Relaxed structures from a DFT study of these cases:
- N on O's site with added F near the interface of amorphous Al2O3 on amorphous InGaZnO4
- N on O's site near the interface of amorphous Al2O3 on amorphous InGaZnO4

They can include metastable forms and reference structures, such as a clean host or a free molecule. Learned potentials proposed many of the starting structures, and made any amorphous part.

A periodic cell (Al52FGa20In20NO157Zn20, charge +1, net moment 1 μB), relaxed in r2SCAN:
271
Lattice="11 0 0 0 11 0 0 0 25.6374" pbc="T T T"
O 7.563 9.427 0.241
O 0.269 9.906 0.211
Ga 8.293 3.72 0.299
In 2.542 3.904 0.459
Zn 6.944 0.209 0.638
Zn 3.532 0.555 0.653
O 5.725 7.14 0.734
Ga 5.654 5.213 1.034
In 9.425 9.053 1.024
O 8.963 5.292 1.091
In 10.938 6.116 1.074
In 3.523 7.443 1.072
O 1.363 7.713 1.106
O 5.813 3.131 1.161
O 3.811 5.336 1.278
O 3.366 9.799 1.502
O 3.047 2.186 1.637
O 9.089 2.617 1.563
O 0.403 0.952 1.714
Zn 10.992 2.877 1.651
Zn 1.5 9.665 1.772
O 0.926 4.484 2.151
O 5.856 0.188 2.366
O 9.765 7.487 2.476
O 8.825 10.519 2.466
Ga 5.813 2.037 2.568
O 6.391 5.345 2.798
Zn 8.582 5.738 2.973
O 4.252 7.693 3.041
Ga 10.405 0.231 3.065
Ga 2.803 1.99 3.429
In 4.269 9.859 3.381
Zn 8.841 2.79 3.45
O 0.51 9.719 3.466
O 1.343 6.781 3.704
O 7.171 2.004 3.821
Ga 10.939 7.933 3.829
O 4.592 2.566 3.879
Ga 1.479 4.921 3.883
In 6.109 7.182 3.879
Zn 5.042 4.553 3.995
O 2.89 0.309 4.103
In 7.367 10.862 4.108
O 9.448 4.421 4.237
O 10.175 1.458 4.401
O 1.648 3.029 4.365
O 6.022 9.242 4.454
O 3.293 5.104 4.571
Zn 3.11 7.084 4.572
O 7.956 6.721 4.733
Zn 1.681 10.077 5.063
O 3.182 8.902 5.228
O 8.804 10.12 5.428
Ga 5.603 2.252 5.52
Zn 10.944 3.208 5.498
O 6.166 4.039 5.578
O 10.663 8.123 5.602
O 0.886 5.002 5.789
O 5.108 6.737 5.772
O 6.404 0.685 5.901
In 8.304 4.767 5.952
In 8.65 8.158 6.215
In 2.703 4.014 6.347
In 9.805 0.684 6.358
In 4.952 8.702 6.367
O 3.957 2.236 6.534
Zn 0.227 6.565 6.639
O 9.418 2.855 6.716
O 0.843 10.739 6.731
Zn 2.374 1.035 7.048
O 1.206 2.637 7.121
Zn 5.631 5.351 7.129
O 9.331 6.311 7.2
O 6.915 8.708 7.307
O 4.524 10.323 7.549
O 1.518 7.66 7.616
O 7.393 4.497 7.848
In 6.612 10.89 7.836
O 8.597 0.638 8.029
O 4.008 4.418 8.006
Ga 0.766 9.305 7.975
Ga 4.308 2.556 8.463
In 8.079 2.655 8.502
O 6.022 1.842 8.643
O 10.082 9.1 8.701
O 3.048 1.18 8.896
In 0.268 3.031 8.918
Zn 8.674 5.565 8.912
O 5.785 6.251 8.887
Ga 3.741 10.177 9.191
Zn 2.045 7.148 9.314
In 6.634 8.099 9.352
O 1.928 9.746 9.417
O 9.512 3.896 9.603
O 4.51 8.529 9.648
O 10.773 1.157 9.735
O 7.168 10.053 9.763
Ga 4.624 5.22 9.874
In 9.091 10.893 10.018
Zn 1.514 0.527 10.121
O 1.743 3.866 10.051
O 8.368 7.039 10.17
Ga 10.014 7.975 10.21
O 4.556 3.339 10.318
O 0.401 6.824 10.418
O 3.173 6.238 10.466
F 4.604 0.034 10.597
O 7.959 1.75 10.559
Zn 6.011 1.847 10.71
Ga 2.919 2.99 11.251
Ga 4.419 7.636 11.267
O 9.842 9.409 11.393
In 1.211 5.301 11.643
O 5.497 6.071 11.604
O 2.147 1.386 11.71
In 9.223 2.919 11.702
Zn 7.525 6.333 11.919
O 5.619 8.754 12.241
O 0.012 3.657 12.311
O 8.168 4.613 12.399
O 5.24 1.54 12.451
O 2.893 4.273 12.537
N 3.053 8.029 12.542
Zn 5.421 10.641 12.476
O 10.022 1.173 12.841
Ga 0.856 1.384 13.033
Zn 4.414 5.2 13.139
O 8.127 7.815 13.173
Ga 9.616 8.97 13.163
O 3.444 7.159 13.492
Ga 1.916 9.213 13.466
O 0.334 8.261 13.593
O 0.606 5.651 13.688
Ga 5.88 2.34 13.923
O 7.714 2.371 13.941
Ga 6.545 8.501 13.855
O 1.449 10.869 13.975
Al 0.111 4.029 14.124
O 5.849 4.208 14.087
Al 7.884 4.207 14.086
O 6.386 10.313 14.201
O 1.055 2.564 14.372
O 9.424 9.992 14.649
In 9.241 1.126 14.85
Al 0.502 6.953 14.804
O 9.496 3.877 14.877
O 7.537 5.665 15.084
O 2.971 9.176 15.068
O 5.65 7.619 15.265
O 4.058 5.741 15.394
O 5.322 1.558 15.515
Al 3.621 7.521 15.454
Al 5.796 5.518 15.617
Al 6.203 0.02 15.789
O 1.928 6.816 15.778
O 10.114 7.27 15.803
Al 1.94 10.473 15.751
O 3.061 3.43 15.912
Al 1.409 2.552 16.13
O 0.675 4.31 16.122
Al 2.453 5.082 16.113
Al 9.753 9.048 16.134
O 7.843 0.367 16.329
Al 8.52 6.577 16.269
O 2.27 1.04 16.358
O 8.086 8.363 16.397
O 0.423 9.722 16.401
O 10.53 1.915 16.491
Al 4.537 2.8 16.56
Al 9.819 3.615 16.707
O 5.722 4.119 16.806
O 5.462 9.793 16.814
Al 6.413 8.214 16.949
O 8.057 2.859 17.284
O 8.938 5.155 17.272
O 3.934 7.705 17.346
O 6.742 6.394 17.365
Al 7.255 4.383 17.65
O 2.687 10.165 17.68
Al 7.879 1.221 17.863
O 2.505 5.243 17.89
Al 4.162 9.351 17.91
O 4.242 1.967 18.045
O 1.521 2.602 18.102
Al 0.935 9.6 18.107
Al 2.591 1.075 18.211
Al 2.698 6.9 18.378
O 10.319 3.535 18.534
O 1.339 7.975 18.595
O 10.144 9.124 18.568
O 6.447 0.558 18.682
Al 10.869 1.819 18.686
Al 1.137 4.333 18.665
O 6.645 8.497 18.738
O 9.306 0.861 18.822
O 0.856 0.224 18.85
O 0.104 5.773 18.933
Al 9.437 5.064 19.223
Al 7.173 6.803 19.177
O 8.913 6.865 19.341
Al 10.662 7.46 19.301
O 7.434 4.757 19.37
Al 5.082 1.516 19.548
O 4.507 9.368 19.676
Al 9.451 10.327 19.681
Al 6.346 9.978 19.82
O 3.283 0.871 19.956
O 3.437 6.757 19.975
O 1.874 4.248 20.359
O 5.924 6.394 20.381
O 0.429 1.921 20.475
O 5.97 2.803 20.492
O 7.963 10.169 20.522
Al 0.962 0.205 20.741
Al 6.141 4.626 20.804
Al 4.826 7.77 20.759
O 5.544 0.351 20.921
O 9.741 4.716 20.948
O 2.029 9.74 20.866
O 0.067 7.486 21.031
Al 3.714 10.447 20.998
Al 2.938 5.478 21.078
O 10.422 10.381 21.101
Al 1.299 3.001 21.484
O 6.177 8.781 21.483
O 4.367 4.581 21.658
Al 6.59 1.649 21.84
Al 0.034 5.778 21.813
Al 1.637 8.164 21.785
O 3.604 8.245 22.03
O 8.256 2.324 22.248
O 1.802 6.283 22.164
Al 7.578 9.604 22.152
O 7.173 4.839 22.317
Al 8.857 4.181 22.391
O 0.991 0.468 22.549
O 2.688 2.455 22.506
O 0.415 3.97 22.627
O 3.848 10.911 22.793
Al 4.141 3.362 22.922
Al 10.597 10.235 22.882
O 6.98 0.084 23.031
O 9.045 9.061 22.997
O 5.602 2.383 23.14
O 9.769 5.913 23.103
Al 2.46 0.859 23.316
O 0.758 8.86 23.276
Al 4.135 7.885 23.649
Al 6.567 5.728 23.725
O 5.011 6.411 23.672
Al 9.254 7.442 23.75
Al 5.34 10.784 23.753
Al 8.691 1.7 23.865
O 9.986 0.52 24.189
O 9.296 3.521 24.203
O 7.566 7.13 24.21
Al 0.079 3.926 24.315
O 5.354 9.085 24.276
O 4.051 3.441 24.689
O 2.812 8.015 24.762
O 2.128 0.542 24.969
Al 5.702 2.594 25.017
Al 1.037 8.386 24.996
O 6.678 4.558 25.102
O 5.196 0.769 25.236
O 7.494 1.914 25.175
O 1 5.142 25.165
O 10.258 7.648 25.199
Al 6.539 8.168 25.232
O 0.577 2.582 25.341
Al 0.422 0.744 25.49

A periodic cell (Al52FGa20In20NO157Zn20, net moment 2 μB), relaxed in r2SCAN:
271
Lattice="11 0 0 0 11 0 0 0 25.6374" pbc="T T T"
Ga 8.317 3.751 0.322
O 7.582 9.485 0.251
O 0.285 9.916 0.262
In 2.587 3.956 0.503
Zn 6.933 0.252 0.675
Zn 3.566 0.537 0.68
O 5.739 7.196 0.764
Ga 5.708 5.3 1.097
O 8.977 5.326 1.123
In 3.587 7.507 1.11
In 9.415 9.089 1.074
O 5.855 3.23 1.193
In 10.948 6.143 1.168
O 1.387 7.715 1.179
O 3.852 5.378 1.357
O 3.088 2.199 1.649
O 9.107 2.663 1.621
Zn 0.011 2.897 1.649
O 3.343 9.828 1.63
O 0.426 0.972 1.758
Zn 1.468 9.638 1.86
O 0.936 4.493 2.189
O 5.832 0.29 2.367
O 8.802 10.602 2.487
Ga 5.803 2.12 2.586
O 9.639 7.551 2.573
O 6.404 5.539 2.902
Zn 8.459 5.818 2.972
Ga 10.372 0.315 3.096
O 4.273 7.695 3.127
Ga 2.841 2.032 3.442
Zn 8.85 2.883 3.509
O 0.401 9.738 3.519
In 4.272 9.885 3.513
O 7.159 2.104 3.848
O 1.04 6.729 3.78
O 4.592 2.699 3.894
Zn 4.972 4.7 3.981
Ga 1.338 4.881 3.978
Ga 10.724 8.002 4.008
In 7.37 10.915 4.132
O 2.926 0.387 4.214
O 1.614 3.013 4.345
O 9.362 4.547 4.279
Zn 2.862 7.135 4.325
In 6.039 7.313 4.282
O 10.096 1.467 4.504
O 6.029 9.372 4.46
O 3.198 5.196 4.6
O 7.927 6.903 5.031
Zn 1.602 10.206 5.039
O 2.962 8.857 5.167
Ga 5.71 2.43 5.496
O 8.749 10.057 5.493
Zn 0.098 2.957 5.63
O 6.16 4.239 5.562
O 10.662 8.167 5.823
O 6.504 0.86 5.916
O 0.838 4.9 5.912
In 8.271 4.986 5.971
O 5.048 6.817 6.124
In 2.775 4.094 6.416
In 9.743 0.543 6.5
O 4.108 2.387 6.573
In 8.636 8.252 6.633
Zn 0.265 6.523 6.718
O 0.801 10.751 6.732
In 3.939 8.326 6.947
Zn 2.7 0.941 7.028
O 9.703 2.637 7.024
O 1.471 2.535 7.142
O 4.107 10.434 7.316
Zn 5.677 5.404 7.356
O 9.396 6.292 7.368
O 1.757 7.635 7.59
O 6.916 8.823 7.749
In 6.311 10.858 7.692
O 7.433 4.439 7.826
Ga 0.75 9.215 7.799
O 8.39 0.418 8.137
O 4.011 4.545 8.113
In 8.087 2.556 8.525
Ga 4.358 2.688 8.506
O 6.044 1.913 8.573
O 10.072 8.966 8.57
In 0.215 3.012 8.752
Zn 8.597 5.504 9.021
O 3.196 1.23 9.067
O 4.161 8.352 9.077
Ga 3.761 10.266 9.206
O 5.951 6.166 9.268
O 1.869 9.751 9.283
Zn 2.279 7.506 9.516
O 10.797 1.13 9.576
O 9.481 3.816 9.663
In 6.321 8.206 9.666
O 5.484 10.539 9.875
Zn 1.503 0.505 10.026
O 1.682 3.844 9.978
In 9.226 10.86 10.04
Ga 10.054 7.893 10.143
Ga 4.688 5.214 10.175
O 8.433 6.98 10.26
O 4.556 3.345 10.374
O 0.545 6.852 10.354
Zn 6.03 1.451 10.524
O 7.986 1.579 10.553
F 7.681 9.567 10.614
O 3.234 6.332 10.756
Ga 2.873 2.931 11.133
O 10.176 9.383 11.289
N 3.094 9.786 11.501
O 2.155 1.321 11.636
In 1.113 5.196 11.556
In 9.208 2.788 11.701
O 5.484 5.74 12.007
Zn 7.675 6.229 11.957
Ga 4.302 7.158 12.049
O 5.638 8.456 11.995
Zn 5.162 10.346 12.012
O 5.165 1.229 12.234
O 0.042 3.449 12.304
O 8.205 4.49 12.418
O 2.797 4.149 12.511
O 10.081 0.954 12.716
Ga 0.879 1.289 12.936
Ga 1.994 9.109 12.946
Ga 9.735 8.988 13.028
O 8.231 7.821 13.106
Zn 4.381 4.603 13.382
O 3.237 7.737 13.403
O 0.453 8.198 13.389
O 0.442 5.545 13.556
Ga 5.976 1.921 13.693
O 7.816 2.113 13.731
Ga 6.639 8.477 13.741
O 1.547 10.68 13.804
O 5.924 3.735 14.024
O 6.349 10.254 13.994
Al 0.095 3.9 14.111
Al 7.781 4 14.057
O 0.963 2.35 14.388
Al 0.551 6.895 14.602
O 9.541 9.921 14.575
In 9.367 1.063 14.78
O 9.446 3.69 14.857
O 7.482 5.565 14.985
O 5.701 7.606 15.148
O 4.133 5.681 15.153
Al 3.616 7.479 15.218
O 5.379 1.421 15.41
O 3.184 9.279 15.454
Al 1.839 10.444 15.527
O 1.981 6.722 15.555
O 10.176 7.208 15.626
Al 6.313 10.931 15.627
O 3.108 3.361 15.813
Al 5.829 5.698 15.751
O 0.717 4.236 15.975
Al 2.468 5.022 16.037
Al 1.443 2.463 16.125
Al 8.584 6.494 16.088
Al 9.831 8.964 16.054
O 7.926 0.301 16.23
O 2.257 0.901 16.347
O 8.164 8.276 16.314
Al 4.633 2.737 16.43
O 0.476 9.664 16.388
O 10.549 1.846 16.53
Al 9.79 3.527 16.693
O 5.734 4.136 16.75
O 5.607 9.765 16.718
Al 6.507 8.224 16.962
Al 3.957 9.35 17.067
O 8.055 2.805 17.243
O 8.937 5.116 17.167
O 4.013 7.594 17.197
O 6.712 6.397 17.296
Al 7.272 4.338 17.619
Al 7.93 1.15 17.786
O 2.53 5.251 17.802
O 4.299 1.95 17.955
O 2.808 10.163 17.987
O 1.569 2.586 18.056
Al 1.032 9.596 18.13
Al 2.663 1.023 18.225
Al 2.827 6.904 18.364
O 10.325 3.505 18.497
O 1.398 7.915 18.488
O 6.482 0.562 18.596
O 10.228 9.104 18.596
Al 10.887 1.783 18.671
Al 1.214 4.312 18.666
O 6.785 8.506 18.698
O 9.308 0.801 18.819
O 0.873 0.228 18.857
O 0.147 5.723 18.911
Al 9.474 5.043 19.215
Al 7.232 6.807 19.159
O 7.481 4.771 19.318
O 8.978 6.835 19.276
Al 10.74 7.43 19.259
Al 5.13 1.553 19.509
Al 6.345 10.035 19.662
Al 9.437 10.26 19.7
O 4.682 9.326 19.882
O 3.369 0.941 19.964
O 3.482 6.741 19.978
O 5.967 6.414 20.34
O 1.936 4.229 20.351
O 0.459 1.932 20.466
O 5.997 2.862 20.462
O 7.923 10.026 20.508
Al 0.95 0.201 20.753
Al 6.16 4.666 20.813
O 5.672 0.418 20.882
Al 4.898 7.805 20.861
O 2.05 9.757 20.87
Al 3.757 10.456 20.935
O 9.759 4.728 20.951
O 0.123 7.49 20.994
Al 2.961 5.497 21.094
O 10.399 10.408 21.126
Al 1.325 3.004 21.496
O 4.395 4.619 21.689
Al 6.613 1.692 21.835
Al 0.042 5.799 21.819
Al 1.676 8.166 21.809
O 6.217 8.561 21.874
O 3.565 8.167 22.09
O 1.794 6.253 22.176
Al 7.57 9.571 22.188
O 8.278 2.357 22.267
O 7.198 4.886 22.326
Al 8.881 4.207 22.415
O 2.709 2.465 22.533
O 1.01 0.469 22.559
O 0.421 3.964 22.639
O 3.901 10.921 22.751
Al 4.157 3.391 22.945
Al 10.603 10.237 22.909
O 9.075 9.081 23.035
O 7.016 0.105 23.052
O 5.634 2.436 23.145
O 9.783 5.951 23.105
Al 2.498 0.842 23.31
O 0.77 8.854 23.304
Al 6.593 5.776 23.749
Al 4.163 7.909 23.698
O 5.023 6.425 23.772
Al 9.276 7.467 23.801
Al 5.369 10.802 23.763
Al 8.697 1.705 23.884
O 10.009 0.536 24.215
O 9.324 3.544 24.229
Al 0.113 3.927 24.339
O 7.601 7.154 24.287
O 5.306 9.144 24.405
O 4.073 3.486 24.712
O 2.825 8.035 24.819
O 2.165 0.523 24.973
Al 5.729 2.658 25.035
Al 1.052 8.393 25.041
O 6.716 4.601 25.123
O 5.205 0.827 25.233
O 7.514 1.956 25.205
O 1.002 5.149 25.222
O 10.279 7.661 25.262
Al 6.553 8.216 25.261
O 0.609 2.578 25.361
Al 0.46 0.746 25.514

A periodic cell (Al52FGa20In20NO157Zn20, charge -2), relaxed in r2SCAN:
271
Lattice="11 0 0 0 11 0 0 0 25.6374" pbc="T T T"
O 7.585 9.479 0.23
Ga 8.303 3.759 0.334
O 0.291 9.914 0.255
In 2.568 3.946 0.486
Zn 6.94 0.248 0.673
Zn 3.574 0.525 0.676
O 5.731 7.186 0.752
Ga 5.693 5.288 1.1
O 8.954 5.334 1.135
In 3.571 7.492 1.101
In 9.417 9.087 1.072
O 5.854 3.214 1.189
In 10.932 6.142 1.184
O 1.375 7.71 1.165
O 3.836 5.37 1.312
O 3.078 2.199 1.614
O 9.093 2.664 1.615
O 3.347 9.786 1.567
Zn 10.996 2.887 1.662
O 0.406 0.965 1.752
Zn 1.475 9.632 1.871
O 0.922 4.484 2.18
O 5.802 0.278 2.32
O 8.799 10.597 2.464
Ga 5.807 2.1 2.588
O 9.649 7.548 2.558
O 6.379 5.512 2.889
Zn 8.444 5.819 3.012
Ga 10.371 0.287 3.106
O 4.244 7.664 3.115
Ga 2.835 2.024 3.41
Zn 8.841 2.86 3.518
O 0.412 9.727 3.52
In 4.269 9.853 3.463
O 7.169 2.035 3.833
O 1.047 6.719 3.757
O 4.583 2.661 3.885
Zn 4.975 4.666 4.017
Ga 1.327 4.867 3.977
Ga 10.732 7.994 4.003
O 2.892 0.338 4.058
In 7.364 10.885 4.142
O 1.6 2.987 4.314
O 9.341 4.525 4.276
In 6.017 7.278 4.277
Zn 2.86 7.119 4.362
O 6.032 9.333 4.378
O 10.08 1.452 4.492
O 3.185 5.17 4.578
O 7.911 6.853 4.994
O 2.966 8.875 5.147
Zn 1.632 10.273 5.072
Ga 5.668 2.381 5.525
O 6.183 4.169 5.52
O 8.754 10.032 5.458
Zn 0.087 2.91 5.627
O 10.604 8.094 5.8
O 6.403 0.77 5.9
O 0.815 4.862 5.889
In 8.236 4.93 5.988
O 5.03 6.831 6.109
In 2.752 4.031 6.395
In 9.707 0.528 6.513
O 4.107 2.356 6.603
In 8.609 8.23 6.627
Zn 0.208 6.473 6.721
O 0.706 10.703 6.69
In 3.919 8.371 6.941
O 9.641 2.654 6.991
O 1.431 2.474 7.121
Zn 2.735 0.954 7.329
O 9.34 6.252 7.371
Zn 5.643 5.513 7.454
O 3.977 10.425 7.519
O 1.703 7.592 7.551
O 6.89 8.791 7.726
In 6.178 10.829 7.732
O 7.352 4.431 7.834
Ga 0.739 9.203 7.805
O 3.974 4.612 7.986
O 8.342 0.404 8.114
In 8.047 2.539 8.534
Ga 4.449 2.848 8.531
O 6.033 1.873 8.608
O 10.05 8.94 8.555
In 0.197 3.043 8.746
O 4.15 8.1 8.999
Zn 8.503 5.512 9.053
O 3.183 1.614 9.246
O 1.811 9.814 9.205
O 6.037 6.164 9.368
Zn 2.27 7.191 9.393
O 10.828 1.135 9.504
O 9.426 3.811 9.64
Ga 3.683 9.829 9.601
In 6.408 8.232 9.718
O 5.484 10.389 9.796
O 1.652 3.912 9.926
Zn 1.548 0.511 10.016
In 9.285 10.871 9.992
Ga 10.085 7.887 10.147
O 0.529 6.788 10.325
O 8.445 7.01 10.287
O 4.675 3.497 10.359
Ga 4.812 5.321 10.441
Zn 6.065 1.207 10.524
O 8.008 1.551 10.558
F 7.763 9.626 10.589
O 3.218 6.299 10.814
Ga 2.931 2.872 10.925
O 10.23 9.394 11.276
N 3.373 9.375 11.5
O 2.109 1.349 11.616
In 1.237 5.187 11.58
In 9.181 2.836 11.682
Ga 4.182 7.557 11.934
Zn 7.596 6.298 11.983
O 5.871 8.457 11.995
O 5.428 5.952 12.131
O 5.189 1.229 12.227
O 10.976 3.562 12.302
Zn 4.915 10.327 12.321
O 2.864 4.019 12.421
O 8.151 4.535 12.402
O 10.091 1.02 12.732
Ga 2.079 9.143 12.822
Ga 0.907 1.296 12.944
Ga 9.797 8.99 13.014
O 8.323 7.808 13.186
Zn 4.335 4.736 13.337
O 0.512 8.236 13.372
O 3.196 7.657 13.497
O 0.669 5.536 13.628
Ga 5.938 2.014 13.659
O 7.79 2.167 13.748
Ga 6.681 8.466 13.718
O 1.575 10.68 13.775
O 5.891 3.818 14.025
Al 7.77 4.036 14.045
O 6.28 10.23 14.025
Al 0.099 3.932 14.086
O 0.959 2.39 14.385
Al 0.658 6.952 14.586
O 9.555 9.953 14.555
In 9.355 1.096 14.756
O 9.458 3.75 14.847
O 7.497 5.571 15.011
O 4.114 5.688 15.209
Al 3.615 7.488 15.239
O 5.749 7.608 15.188
O 5.361 1.457 15.384
O 3.219 9.305 15.486
Al 1.852 10.436 15.49
O 10.219 7.219 15.56
Al 6.287 10.963 15.619
Al 5.826 5.7 15.739
O 1.98 6.769 15.691
O 3.086 3.373 15.837
Al 8.646 6.502 16.041
Al 9.857 8.963 15.994
Al 1.437 2.469 16.123
O 0.696 4.234 16.056
Al 2.463 5.042 16.067
O 7.909 0.343 16.206
O 2.236 0.895 16.343
O 8.21 8.264 16.335
Al 4.628 2.762 16.418
O 0.491 9.658 16.381
O 10.544 1.86 16.534
Al 9.836 3.574 16.679
O 5.63 9.792 16.743
O 5.739 4.14 16.755
Al 6.518 8.219 16.93
Al 3.978 9.37 17.088
O 8.078 2.85 17.236
O 8.974 5.16 17.176
O 4.044 7.619 17.237
O 6.709 6.386 17.325
Al 7.288 4.388 17.597
Al 7.941 1.19 17.759
O 2.549 5.247 17.839
O 4.301 1.953 17.941
O 2.823 10.177 18.013
O 1.572 2.579 18.067
Al 1.04 9.602 18.123
Al 2.664 1.029 18.215
Al 2.835 6.915 18.36
O 10.338 3.52 18.507
O 1.411 7.929 18.514
O 6.5 0.596 18.59
O 10.248 9.115 18.625
Al 10.888 1.791 18.654
Al 1.206 4.316 18.657
O 6.799 8.521 18.68
O 9.305 0.813 18.81
O 0.869 0.231 18.858
O 0.153 5.739 18.927
Al 7.239 6.824 19.14
Al 9.478 5.058 19.214
O 7.498 4.773 19.317
O 8.983 6.849 19.309
Al 10.745 7.446 19.272
Al 5.136 1.57 19.494
Al 6.356 10.052 19.624
Al 9.438 10.275 19.694
O 4.699 9.336 19.886
O 3.375 0.96 19.961
O 3.488 6.752 19.983
O 5.979 6.423 20.331
O 1.928 4.233 20.353
O 0.452 1.935 20.467
O 6.003 2.872 20.456
O 7.919 10.032 20.499
Al 0.946 0.207 20.748
Al 6.178 4.676 20.793
O 5.675 0.429 20.867
Al 4.904 7.809 20.857
O 2.056 9.77 20.875
Al 3.764 10.472 20.921
O 9.767 4.729 20.952
O 0.128 7.499 21.009
Al 2.962 5.498 21.082
O 10.39 10.423 21.13
Al 1.321 3.007 21.492
O 4.398 4.621 21.674
Al 6.613 1.695 21.826
Al 0.047 5.803 21.816
Al 1.683 8.173 21.809
O 6.22 8.548 21.89
O 3.568 8.173 22.087
O 1.8 6.252 22.174
Al 7.567 9.571 22.176
O 8.281 2.357 22.264
O 7.202 4.888 22.32
Al 8.884 4.212 22.412
O 2.711 2.468 22.524
O 1.009 0.475 22.557
O 0.419 3.961 22.644
O 3.904 10.927 22.742
Al 4.161 3.395 22.931
Al 10.603 10.242 22.908
O 7.009 0.101 23.039
O 9.072 9.08 23.027
O 5.639 2.444 23.133
O 9.783 5.954 23.1
Al 2.5 0.846 23.304
O 0.771 8.862 23.302
Al 6.59 5.77 23.745
Al 4.16 7.899 23.693
O 5.019 6.414 23.756
Al 9.27 7.468 23.796
Al 5.368 10.792 23.754
Al 8.7 1.715 23.884
O 10.007 0.539 24.211
O 9.315 3.549 24.228
Al 0.102 3.928 24.342
O 7.596 7.147 24.281
O 5.298 9.137 24.404
O 4.068 3.482 24.697
O 2.813 8.01 24.8
O 2.165 0.53 24.966
Al 5.724 2.652 25.029
Al 1.047 8.388 25.04
O 6.707 4.592 25.116
O 5.201 0.825 25.211
O 7.51 1.949 25.197
O 0.982 5.153 25.221
O 10.272 7.662 25.252
Al 6.549 8.21 25.259
O 0.601 2.577 25.358
Al 0.463 0.744 25.518
